DFT results

According to ωB97X-D3(BJ), gaseous cod (name: 1,5-cyclooctadiene) has a minimum Hirshfeld group charge q(CH) of -0.03 e, a max. signed Hirshfeld charge on one CH group of -0.02 e, a minimum Hirshfeld group charge q(CH2) of 0.02 e and a max. signed Hirshfeld charge on one CH2 group of 0.03 e. At the ωB97X-D3(BJ) level, gaseous cod⁺ (doublet, cation of: 1,5-cyclooctadiene) shows a minimum Hirshfeld group charge q(CH) of 0.14 e, a max. signed Hirshfeld charge on one CH group of 0.15 e, a minimum Hirshfeld group charge q(CH2) of 0.10 e, a max. signed Hirshfeld charge on one CH2 group of 0.11 e, a min. Hirshfeld spin pop., single CH unit of 0.21 and a maximum Hirshfeld spin on an individual CH fragment of 0.25. At the ωB97X-D3(BJ) level, gaseous pyridazine⁺ (doublet, cation of: pyridazine) shows a minimum Hirshfeld group charge q(CH) of 0.16 e, a max. signed Hirshfeld charge on one CH group of 0.25 e, a partial charge per N atom (Hirshfeld) of 0.09 e, a min. Hirshfeld spin pop., single CH unit of 0.02, a maximum Hirshfeld spin on an individual CH fragment of 0.06 and a Hirshfeld atomic spin population of each N of 0.42.